Computed values

tetragonal barium lanthanum platinum oxide BaLa2PtO5 [P4/mbm], (1 0 0) surface plane, top layer La, then 2 O; r2SCAN; energy of the lowest unoccupied surface state below the CBM 0.64 eV; mean tensile surface stress (τ_11 + τ_22)/2 0.3 N/m
orthorhombic sodium manganese oxide Na5MnO4 [Pmn21], (1 1 0) surface plane, top layer Na, then Na and O; r²SCAN+U; energy of the lowest unoccupied surface state below the CBM 1.15 eV; mean tensile surface stress (τ_11 + τ_22)/2 0.2 N/m
Ca2VN3 [C2/c], (010) surface, ending in 2 Ca over 2 N; r2SCAN; energy of the lowest unoccupied surface state below the CBM 0.12 eV; mean tensile surface stress (τ_11 + τ_22)/2 1.0 N/m
tetragonal ordered BeTe0.6Se0.4 [I-4m2], (0 0 1) surface plane, top layer a half layer of Be, then Se, Be and Te; r2SCAN; energy of the lowest unoccupied surface state below the CBM 0.17 eV; mean tensile surface stress (τ_11 + τ_22)/2 -0.9 N/m